Simulation summary

β-gallium oxide, Ni interstitial defect, +2 charge state with 2 unpaired e⁻ | r2SCAN | d(Ni–O) to the closest O atom 1.91 Å | spring constant for stretching between nickel and the closest oxygen atom 10.1 eV/Å² | distance from Ni to each of its 2nd to 3rd closest O neighbors 1.99 Å | k_stretch(Ni–O) for the 2nd–3rd closest O atoms to Ni 6.3 eV/Å² | d(Ni–O) for the 4th–5th nearest O atoms 2.09 Å | Ni–O stretching force constant for the 4th to 5th nearest O atoms 3.1 eV/Å²